Simulation summary

Calculations on free-standing 2H-WS2 monolayer with an adsorbed Ge atom with dielectric-dependent range-separated hybrid r2SCAN (remark: such values missed their lab check) yield a (+/2+) charge transition level above the VBM of 0.26 eV, a (+/2+) charge transition level below the CBM of 2.67 eV, a (+2/+1) transition level referenced to vacuum of -6.17 eV, a (0/+) charge transition level above the VBM of 1.20 eV, a (0/+) charge transition level below the CBM of 1.72 eV and a (+1/0) transition level referenced to vacuum of -5.23 eV.